Computed values

[HSE06 on r²SCAN geometries] amorphous In-Ga-Zn-O (In:Ga:Zn = 2:1:2), O atom (of a hydroxyl; neighbours Zn at 1.94 Å (which has 4 O), In at 2.06 Å (5 O); H at 0.979 Å; 0.98 Å from the defect) at interstitial H (charge +1; as a hydroxyl; nearest metals Zn at 2.5 Å, Zn at 2.5 Å, Zn at 2.5 Å, In at 2.6 Å and In at 2.7 Å) (remark: such values missed their lab check; a learned potential made the glass; the structure isn't a minimum in HSE06; the sign means little, as η is near 1): NQCC C_Q for ¹⁷O = 5.64 MHz, electric-field-gradient (EFG) asymmetry η = 0.91
[transition-state theory on r²SCAN+rVV10] organosilicate glass (SiCOH) with 25% of the bridging O atoms replaced by CH2 (Si32C16O48H32 supercell), reaction Si-O + H2O → Si-OH + H-O of one molecule with one Si-O bond, one bond chosen as representative, 1.63 Å long, coordination 2 O + 2 C at the attacked Si and 2 Si at the leaving O, angle at that O 145° (remark: not checked against measurements; the glass is a bond-switching model; may be several orders of magnitude too high; rough, as the saddle's unstable mode wasn't resolved; no tunnelling or back reaction): base-10 logarithm of the unimolecular rate constant in s⁻¹ for reaction of the pre-reactive complex at 25 °C = -21.7, log10 of the reaction rate per bond in s⁻¹ at 25 °C, in equilibrium with the gas at 1 bar = -21.7
[RPBE ΔSCF on r²SCAN+rVV10 geometries] bare TiN(100), C atom (bonded to 3 H and Si; one of 3 alike) of intact adsorbed SiMe3(OEt), coverage 0.86 per nm² (remark: its lab check passed, but had no case like this; the hole is probably overscreened in this small cell): carbon 1s electron binding energy below the Fermi level after calibration against a single experimental peak = 285.62 eV
[r²SCAN-D4//ωB97X-D3(BJ)] reactant complex (RC) of Al(CH3)3(g) + SiH(OSiH3)3(g) → Al(Si(OSiH3)3)(CH3)2(g) + CH4(g), singlet; second reactant: a molecular model of a hydride; surface modeled: silica (remark: not checked against measurements): enthalpy at 298 K with respect to the infinitely separated reactants = -57.2 kJ mol⁻¹
[r²SCAN on r²SCAN+rVV10 geometries] bare h-La2O3(0001), surface O atom (bonded to 3 La, and to Hf of the adsorbate; 0.5 Å above the adsorbate-free surface's top heavy atom) beside the adsorbed product of the step HfCl4 → HfCl3* + Cl*, at a coverage of 0.83/nm² (remark: the product may have lower forms; a little less sure, as it converged slowly): Bader atomic charge q(O) in the core-hole final state, hole charge counted = -0.82 e
[r²SCAN] reduced-density amorphous InGaZnO4 (ρ = 5.24 g cm⁻³), O atom (bonded to 1 In and 2 Ga; 3.78 Å from the defect) at interstitial H (charge +1; as a hydroxyl; nearest metals Ga at 2.3 Å, Zn at 2.6 Å, Zn at 2.8 Å, Ga at 3.3 Å and In at 3.5 Å) (remark: not checked against measurements; a learned potential made the glass; without the cell's charged background, about 0.2 eV higher per unit of positive charge; with the core hole its sign may differ): initial-state oxygen 1s core-electron binding energy minus its mean value in the film without defects = 0.34 eV, O 1s binding energy shift in the initial-state approximation, relative to the same atom without the defect = 0.18 eV
[transition-state theory on rev-vdW-DF2//r²SCAN+rVV10] amorphous Al2O3 with 7.2 OH per nm², reaction O-[C4H12NSi]* + Mo(NtBu)2(NMe2)2 → O-Mo(NtBu)2(NMe2)* + [C4H12NSi]NMe2 (Mo(NtBu)2(NMe2)2 = bis(tert-butylimido)bis(dimethylamido)molybdenum) at a full inhibitor layer of bis(dimethylamino)dimethylsilane (bound by SiMe2(NMe2)2 + H* → SiC4H12N* + C2H7N; 1.8 per nm²), 1.11 nm² cell, gas at 10 Pa (remark: not checked against measurements; a higher saddle may lie on the way; an unconfirmed saddle; crowded by its periodic images; one patch of a glass that a learned potential made; the separated products may be too high; the slab has a lower form; with estimated vibrations): log10 of the net turnover frequency in s⁻¹ at 150 °C, neglecting competing reactions = -41.7, log10 of the net turnover frequency in s⁻¹ at 250 °C, neglecting competing reactions = -35.0, log10 of the net turnover frequency in s⁻¹ at 350 °C, neglecting competing reactions = -30.4
[TASK] O vacancy near the interface between amorphous HfO2 and monolayer WSe2, HfO2 on top, 6.3 Å deep in the a-HfO2 layer measured from interface 2, bonded to 3 Hf (remark: one site in one model; shallow levels aren't counted; the defect moves or rebonds away from this site; a lower structure may be missing): charge state stable throughout the bandgap of single-layer WSe2 = 2 e
[HSE06 ΔSCF on r²SCAN geometries] amorphous In-Ga-Zn-O (In:Ga:Zn = 1:3:6), Ga atom (neighbours O at 1.83, 1.85 and 1.90 Å; H at 1.57 Å; nearest metal Zn at 3.05 Å; 1.57 Å from the defect) at an O vacancy holding two H (charge +2; as one H on metal and a hydroxyl; the missing O was bonded to 1 In, 1 Ga and 1 Zn; nearest metals Ga at 2.1 Å, Zn at 2.5 Å, In at 2.7 Å, Zn at 3.3 Å and Ga at 3.5 Å) (remark: not checked against measurements; a learned potential made the glass; without the cell's charged background, about 0.2 eV higher per unit of positive charge): Ga 2p binding energy relative to the average for gallium in the defect-free film = 0.10 eV
[PBEsol on r²SCAN+rVV10 geometries] Be-alloyed rock-salt MgO containing 1 Be in place of Mg per 16 formula units, (111)-oriented film under 0% biaxial strain, space group R3m, pseudocubic setting with a ≤ b ≤ c (remark: not checked against measurements): average Born effective charge of Mg along the a axis = 1.96 e, average Z*bb(Mg) = 1.96 e, mean magnesium Born dynamical charge along c = 1.96 e, average Born effective charge of Be along the a axis = 2.04 e, average Z*bb(Be) = 2.04 e, mean beryllium Born dynamical charge along c = 2.04 e
[GGA-PBEsol] interstitial carbon at the coincidence boundary between RuAl(110) and the Ta-terminated (0001) surface of WC-type TaN, one solute per 1.51 nm² of interface, lattice-matched at 6:10 surface cells with a 24.7° twist, mismatch strain of 1.6% and -0.5% taken up by TaN (remark: the same calculation in r2SCAN missed its lab check; an idealized interface, with no sites tried inside the TaN; a lower, rearranged form isn't counted; the conductor would break within itself first): Rice-Wang embrittlement energy per solute atom, signed negative for embrittlers and positive for cohesion enhancers, solute ending up on the TaN fracture surface = 0.09 eV
[HSE] nitrided SiO2 on 4H-SiC(11-20), Si atom (bonded to 4 O at 1.62 to 1.63 Å; 5.8 Å into the amorphous SiO2 from the interface) in a stack (remark: one small model of the interface): ground-state intrinsic atomic orbital (IAO) charge on the silicon atom = 1.85 e
[r²SCAN] Sn at the Σ5 (210)[001] symmetric tilt grain boundary in fcc Ir, substitutional (Ir replaced), solute loading 1.21 atoms per nm²: shortest Sn-Ir contact = 2.83 Å, net Bader charge of the Sn solute atom = 1.05 e, expansion normal to the boundary relative to the clean boundary = 0.06 Å
[RPBE//r²SCAN+rVV10] non-crystalline SiO2 carrying 4.1 Si-CH3 moieties per nm², etch step (*O)2Si(CH3)2 + HF(g) + H2O(g) → (*O)SiF(CH3)2 + *OH + H2O(g) (HF breaking the Si-O back bond, with H2O as the proton's relay), Si center, neighbors before reaction O (1.64 Å), O (1.65 Å), C (1.84 Å) and C (1.85 Å), scission of the 1.65 Å bond, 1.45 nm² cell (remark: not checked against measurements; a lower adsorbed state, with the proton already passed, may exist; one patch of a glass that a learned potential made; one site of one small amorphous model): co-adsorption energy of the two reactant molecules (negative if bound) = -0.43 eV
[r²SCAN+rVV10] (10-10) surface of fluorinated wurtzite-type ZnO, 11.9 F atoms/nm², top Zn atom (originally bonded to 4 F and 1 O) carrying 2 OCH3 (the surface has 2 F fewer), 1.34 nm² surface cell (remark: the surface is metastable, as it has a lower form): Bader charge of the Zn atom = 1.39 e, net Bader charge of all ligands = -1.26 e, displacement of the Zn atom away from the surface = -0.04 Å, shortest Zn–surface bond length = 1.99 Å, number of remaining Zn–surface bonds = 3
[HISS] diamond cubic Si (Fd-3m), S_Si-V_Si associate, N↑ − N↓ equivalent to 0 μB at q = 0 and 1 μB at q = -1 (remark: the spin is unsure; this method missed its lab check): (0/-) acceptor level above the valence band = 1.21 eV, (0/-) acceptor level below the conduction band = 0.20 eV
[TASK on r²SCAN geometries] C2/m β-Ga2O3 with 4.17% Sn-for-Ga substitution (1.6×10²¹ dopants per cm³), periodic supercell, dopant charge state q = 0, site next to 6 O, undoped r2SCAN cell parameters, site point group m, SOC not included (remark: the same calculation in HSE06 missed its lab check; the Fermi level is uncertain): EF − E_VBM = 5.168 eV, increase in the optical gap ΔEg,opt = 1.125 eV
[scalar-relativistic Hartree-Fock] an isolated pair of neutral B and K atoms, lowest electronic state found, relative to the separate atoms (remark: not checked against measurements): energy relative to the separated atoms at R = 0.07 Å = 12167.8 eV, energy relative to the separated atoms at R = 0.1 Å = 7212.0 eV, energy relative to the separated atoms at R = 0.125 Å = 5086.7 eV, energy relative to the separated atoms at R = 0.15 Å = 3780.0 eV, energy relative to the separated atoms at R = 0.2 Å = 2296.6 eV, energy relative to the separated atoms at R = 0.25 Å = 1487.8 eV
[r²SCAN] the Cu adatom on Al/Cu-terminated C2/m CuAl(001), ideal cut, lowest-energy termination, cell with β = 125° (remark: not checked against measurements): Vineyard attempt frequency across [0-10] = 2.9 THz, magnitude of the imaginary mode frequency at the saddle point for the hop across [0-10] = 1.5 THz
[HSE06 ΔSCF on r²SCAN geometries] wurtzite BeO, V_Be-H_i associate, charge -1, atom: Be with 4 O at 1.57 to 1.69 Å, 2.6 Å from the defect (remark: such values missed their lab check, which had only other elements): ΔBE(Be 1s) vs. defect-free bulk = -1.01 eV
[transition-state theory on r²SCAN+rVV10] bare Pt(111), MoO2Cl2 adsorbed on a full inhibitor layer of butanethiol (bound by BuSH → C4H9S* + ½ H2; 5.4 per nm²), less one molecule per cell,, 1.67 nm² cell (remark: not checked against measurements; it binds more strongly between the inhibitors; rates may be too high at low temperature; the adsorbed precursor is ionized, so this holds only at about one per cell; with estimated vibrations): activation energy for molecular desorption from the Arrhenius equation at 400 °C = 0.93 eV, base-10 logarithm of the Arrhenius A factor for non-dissociative desorption in s⁻¹ at 400 °C = 16.4, log10 of the molecular desorption rate constant in s⁻¹ at 250 °C = 7.4, log10 of the molecular desorption rate constant in s⁻¹ at 400 °C = 9.5, log10 of the molecular desorption rate constant in s⁻¹ at 550 °C = 10.7
[scalar-relativistic CCSD(T)] an isolated pair of neutral Ne and Sn atoms, lowest electronic state found, relative to the separate atoms (remark: not checked against measurements): energy relative to the separated atoms at R = 1.8 Å = 2.722 eV, energy relative to the separated atoms at R = 2 Å = 1.278 eV, energy relative to the separated atoms at R = 2.2 Å = 0.606 eV, energy relative to the separated atoms at R = 2.4 Å = 0.280 eV, energy relative to the separated atoms at R = 2.6 Å = 0.121 eV, energy relative to the separated atoms at R = 2.8 Å = 0.044 eV
[GGA-PBEsol] NiPdAs (P-62m), r2SCAN-optimized geometry: areal ballistic conductance for transport normal to the (0001) plane = 0.604 ×10¹⁵ S/m², areal ballistic conductance for transport normal to the (10-10) plane = 0.587 ×10¹⁵ S/m², areal ballistic conductance for transport normal to the (11-20) plane = 0.607 ×10¹⁵ S/m², areal ballistic conductance for transport normal to the (10-11) plane = 0.593 ×10¹⁵ S/m²
[optB88-vdW//r²SCAN+rVV10] a-WO3 with 4.1 OH/nm² (W native oxide model), reaction Hf(NMe2)4 → HfC8H24N4(H2)* (in which the surface's O-H bond parts, with what it took from the surface in brackets; Hf(NMe2)4 = tetrakis(dimethylamido)hafnium) at a full inhibitor layer of acetic acid (bound by AcOH + OH* → C2H3O2* + H2O; 3.4 per nm²), less one molecule per cell,, 1.46 nm² supercell (remark: not checked against measurements; one patch of a glass that a learned potential made): TS energy relative to separated reactants = -1.01 eV, transition-state energy relative to the adsorbed state = 0.69 eV, reaction energy with the products still adsorbed, referenced to the separated reactants = -3.35 eV
[RPBE + Boltzmann transport] γ′-Cu3Al, with lattice parameters ordered a < b (remark: the same calculation in r2SCAN missed its lab check): ρa(673 K), phonon-limited = 9.25 μΩ cm, phonon-limited electrical resistivity along b at 673 K = 13.3 μΩ cm, ρph along the c axis at 673 K = 13.3 μΩ cm, phonon-limited electrical resistivity at 673 K, averaged over directions = 11.6 μΩ cm
[r²SCAN molecular dynamics] fluorinated (-111)-oriented surface of monoclinic-phase HfO2 with fluorine at 18.3 atoms per square nanometre, one impact of a neutral 25 eV H atom, incident along the normal, on a line that passes 1.14 Å from F 1.0 Å above the top and 1.30 Å from Hf 0.5 Å below the top, slab at 0 K (remark: one trajectory, not a mean): minimum projectile–F distance along the trajectory = 1.03 Å, minimum projectile–Hf distance along the trajectory = 0.88 Å, minimum projectile–O distance along the trajectory = 0.58 Å, max. recoil KE of any O slab atom = 1.96 eV, max. recoil KE of any Hf slab atom = 0.45 eV, max. recoil KE of any F slab atom = 0.08 eV
[one-shot HSE06 on r²SCAN+rVV10 orbitals and geometries] vacuum-separated Hf0.5Zr0.5O2 (101) slab containing 5 cation planes and constructed from the tetragonal structure (space group P42/nmc), indices based on a 3.6 × 3.6 × 5.2 Å unit cell, alternating Hf/Zr layers, 1 extra O (peroxo) per 45 Å² on each side (remark: not checked against measurements): surface energy σ (mean of both faces, relative to the crystal and free O2 at 0 K) = 1.18 J m-2, relative energy ΔE taking the bulk m-phase (P21/c) and isolated O2 at 0 K as zero = 458.9 meV per cation, polymorph energy of the bulk from which the slab was cut, measured from the monoclinic (P21/c) bulk = 125.9 meV per cation, E_ads per O bound as peroxide (vs. bare film + O2, negative if favorable) = 0.010 eV, Δ(E_vac − E_VBM) relative to the bare film (bulk VBM, mean of the two faces) = 0.61 eV
[r²SCAN] hcp Ru(0001) / Mo-terminated A15 Mo3Al(001) junction, layers listed bottom to top, 15:4 commensurate supercell, up to 1.7% strain, close-packed directions misaligned by 14° between successive crystals (remark: an idealized interface; a lower structure may exist): interface plane spacing, Ru (lower) / Mo3Al (upper) = 0.20 Å, shortest interfacial Ru–Al bond length, lower Ru to upper Mo3Al = 2.42 Å, shortest interfacial Ru–Mo bond length, lower Ru to upper Mo3Al = 2.48 Å
[ωB97M-V//ωB97X-D3(BJ)] gaseous GeH2(NMe2)2, name: bis(dimethylamino)germane: ΔE for cation relaxation from the neutral equilibrium structure = -0.65 eV
[r²SCAN] diamond-cubic Ge, diffusion of interstitial C, path: the lowest for long-range travel, charge 0 (remark: this method missed its lab check): activation volume for migration (positive when the barrier increases with pressure) = 3.2 Å³, strain derivative of the migration barrier for biaxial strain in the (001) plane (tensile positive), minimum over orientations = -41 meV/%, biaxial strain sensitivity of the activation energy for migration, (001) plane, tension positive, signed maximum over orientations = 27 meV/%, (∂Em/∂ε)_min over orientations, uniaxial stress along [110], tension positive = -66 meV/%, highest change in migration barrier per unit tensile strain over all orientations, uniaxial stress along [110] = 29 meV/%
[r²SCAN] amorphous In-Ga-O with In:Ga = 1:1, O atom (bonded to 1 In and 2 Ga; to 1 In and 3 Ga without the defect; 3.13 Å from the defect) at an O vacancy (charge +2; the missing O was bonded to 2 In and 1 Ga; nearest metals Ga at 2.5 Å, In at 2.5 Å, In at 2.6 Å, Ga at 2.7 Å and In at 3.4 Å) (remark: not checked against measurements; a learned potential made the glass; without the cell's charged background, about 0.2 eV higher per unit of positive charge; with the core hole its sign may differ): initial-state oxygen 1s core-electron binding energy minus its mean value in the film without defects = 0.71 eV, O 1s binding energy shift in the initial-state approximation, relative to the same atom without the defect = 0.13 eV
[scalar-relativistic MP2] an isolated pair of neutral V and Xe atoms, lowest electronic state found, head-on collision, by centre-of-mass energy (remark: not checked against measurements): closest-approach distance at 1 eV = 2.334 Å, closest-approach distance at 3 eV = 2.078 Å, closest-approach distance at 10 eV = 1.754 Å, closest-approach distance at 30 eV = 1.464 Å, closest-approach distance at 100 eV = 1.148 Å, closest-approach distance at 300 eV = 0.876 Å